Computed values

HSE06 on r2SCAN geometries run on W interstitial in a-GeSe, charge +4, Fermi level at mid-gap, mean over cells' lowest sites (remark: not checked against measurements; a learned potential made the glass) finished: solution energy relative to a free tungsten atom = -4.98 eV